Simulation summary

Formula	Symmetry	System	Functional	Remark	Result
Ir_W in a-W₂N	-	mean over sites	r2SCAN meta-GGA	a learned potential made the glass	Bader charge of Ir -1.10 e; Bader volume of Ir 18.9 Å³; magnetic moment of Ir 0.0 μB; distance from Ir to its nearest atom 2.42 Å
uncovered (111) face of iridium	-	surface Ir atom (bonded to 9 Ir, and to C of the adsorbate; 0.1 Å above the adsorbate-free surface's top heavy atom; one of 2 alike) beside intact adsorbed benzene, coverage 0.98 per nm²	r2SCAN on r2SCAN+rVV10 geometries	-	Bader charge of Ir (ground state) 0.04 e; Bader charge of Ir (with the core hole, counting its charge) -0.13 e
iridium interstitial in amorphous HfSiO₄	-	charge +2, mean over cells' lowest sites	r2SCAN meta-GGA	a learned potential made the glass	Bader charge of Ir 1.06 e; net spin moment 1 μB
Ru	P63/mmc	Ir on Ru's site at the I1 stacking fault on (0001)	r2SCAN meta-GGA	-	Bader charge of Ir (on the site nearest the fault plane) -0.44 e; distance from Ir to its nearest atom (on the site nearest the fault plane) 2.681 Å; Bader charge of Ir (far from the fault) -0.43 e; distance from Ir to its nearest atom (far from the fault) 2.648 Å; relaxation volume (far from the fault) 0.7 Å³
single Ir atom on free-standing monolayer 1H-MoS₂ doped with O at both S sites of one column	-	where it lands	r2SCAN+rVV10	-	Bader charge of Ir 0.30 e; Hirshfeld moment of Ir 0.85 μB; net spin moment 1 μB; shortest Ir-S distance 2.20 Å; shortest Ir-O distance 2.27 Å; shortest Ir-Mo distance 2.63 Å